Computed values

Task: estimate the r2SCAN with HSE06 band edges result for a Rh-on-Zn substitution (Rh$_\text{Zn}$) in zinc-blende ZnS in F$\bar{4}$3m.
Answer: minimum stable charge q$_{min}$ -1 e